Calculated properties

- V2TaNbO8(010) slab (#71), film thickness 9.8 Å: HSE06 (remark: doubtful: the run may have ended in a false, metastable or unconverged electronic or spin state) theoretical VBM–CBM gap 0.0 eV
- TaNi9Sb2 (#123), neutral Ni vacancy (site 3 of 4), 48-site supercell, all Δμ = 0 relative to the elemental phases: SevenNet-l3i5 (machine-learned potential) formation energy 0.4 eV
- CaFeC, thin film exposing the (100) face, ≈12-Å-thick layer with the outermost Ca substituted by Sr, indices in the ordered crystal's lattice basis: PBEsol+DMFT largest paramagnetic-state d-shell local moment at long times 0.256 Bohr magnetons, largest instantaneous d-shell moment m_inst 1.754 Bohr magnetons, effective mass enhancement 1.186
- PdNiGe (#129), Ga on the Ni site, 25% Ga-doped: HSE06 D(E) averaged from about 0.4 eV below to about 0.4 eV above E_F 0.361 states/eV per atom
- SnGe2Se2Te (#156), Ga on the Ge site (site 2 of 4), sublattice concentration 1/12: LDA theoretical energy separation between the highest filled and lowest empty states 0.000 eV
- BaSiF6 (#225): r2SCAN+D4 formation energy -3.8 eV per atom [experiment: BaSiF6 (R-3m): formation enthalpy -2894 kJ/mol (298 K)]
- Sc6Sb5Te(010) slab (#12), film thickness 6.2 Å: PET-MAD-S 1.6 (machine-learned potential) γ_surf 1.3 J/m^2
- PdPtS4 (Fdd2): r2SCAN theoretical VBM–CBM gap 0.0 eV
- Au2Cu3InSn6 (#164), neutral Cu vacancy (next to 2 Au and 6 Sn), calculated in a cell of 36 atoms: HSE06 D(E) averaged from about 0.4 eV below to about 0.4 eV above E_F 0.340 states/eV per atom
- Si3Ge2C (Cmc21): PET-MAD-S 1.6 (machine-learned potential) average volume per atom 17 Å³/atom
- FePd2Zn(110) slab (#123), film thickness 5.9 Å: HSE06 (remark: doubtful: it includes the strain energy of another functional's geometry) γ_surf 1.3 J/m^2
- RhAg2In (#123): r2SCAN D(E) averaged from about 0.4 eV below to about 0.4 eV above E_F 0.268 states/eV per atom
- α-quartz SiO2 (P3221), V substituting for Si, 1 in 9: PBEsol total spin moment m_s of the cell 1 Bohr magnetons, highest spin moment of any atom 0.749 Bohr magnetons
- B2 VRu (Pm-3m), K substituting for V, 1 in 16: r2SCAN substitutional energy 5.1 eV
- Ta4VMoC4 (#2), Zr on the Ta site (site 2 of 2), sublattice concentration 1/12: PBEsol D(E) averaged from about 0.4 eV below to about 0.4 eV above E_F 0.535 states/eV per atom
- Hf2InB2 (#65): HSE06 D(E) averaged from about 0.2 eV below to about 0.2 eV above E_F 0.253 states/eV per atom
- In3AlAs2Sb2 (#38), neutral Sb antisite on the Al site, calculated in a cell of 32 atoms: PBEsol theoretical energy separation between the highest filled and lowest empty states 0.000 eV
- ZrCrAlC (P-6m2): v2-sregTM D(E) averaged from about 0.4 eV below to about 0.4 eV above E_F 0.512 states/eV per atom, spin polarisation in the vicinity of the Fermi level 21.60 %, highest spin moment of any atom 1.922 Bohr magnetons
- CaAu6Zn6 (C2/m): PBEsol D(E) averaged from about 0.4 eV below to about 0.4 eV above E_F 0.286 states/eV per atom
- HfTi3Cr2Si4 (#38): PBEsol theoretical VBM–CBM gap 0.0 eV
- Ag4Zn (#12), Cu on the Ag site (next to 8 Ag and 4 Zn), sublattice concentration 1/28: PET-MAD-S 1.6 (machine-learned potential) substitutional energy 0.2 eV
- Ba2C2Cl (#15): r2SCAN formation energy -1.0 eV per atom
- HfZr4Co5 (#123), Sc on the Zr site (site 1 of 2), sublattice concentration 1/16: r2SCAN (remark: doubtful) substitutional energy -0.2 eV
- SrMg2Ag2Sn2(10-10) slab (#166), film thickness 6.8 Å: PBEsol electron work function 3.9 eV
- In7GaP5As3 (#156), neutral P vacancy (site 3 of 5), 48-site supercell, all Δμ = 0 relative to the elemental phases: MACE-MPA-0 (machine-learned potential) formation energy 2.0 eV
- W2Al5(100) slab (#127), film thickness 18.2 Å: HISS electron work function 4.7 eV
- YPd2Sb (#194): r2SCAN average volume per atom 20 Å³/atom
- Mg3NiIn3Ge2 (#157), neutral In vacancy, calculated in a cell of 27 atoms: r2SCAN D(E) averaged from about 0.4 eV below to about 0.4 eV above E_F 0.318 states/eV per atom
- NaCl-type LiI(110) slab, film thickness 6.3 Å: PET-MAD-S 1.6 (machine-learned potential) γ_surf 0.3 J/m^2
- antiperovskite Sr3SnO (#221): HSE06 theoretical energy separation between the highest filled and lowest empty states 0.196 eV
- NaSrLaF6 (#143), O on the F site (next to 8 F, 1 La, 1 Na and 2 Sr), 5.56% O-doped: GW (G0W0 from HSE06) (remark: doubtful) theoretical maximum bandgap in the neighbourhood of the Fermi energy 6.258 eV
- wurtzite CdO (P63mc), (11-20) surface, 3.6 Å film: PBEsol+D3 theoretical VBM–CBM gap 1.3 eV [experiment: bulk CdO (Fm-3m): optical gap 2.1 eV (mostly optical gaps, may exceed electronic gap)]